Compound; Space group; Functional; Crystal density [g/cm³]; Decomposition energy (negative if stable) [meV/atom]; Cohesive energy (E_coh) [eV per atom]; D(E_F) [per eV per atom]
La4Zn3Sb8; P-42m, No. 111; r2SCAN+rVV10; 7.00; -3; 3.84; 0.22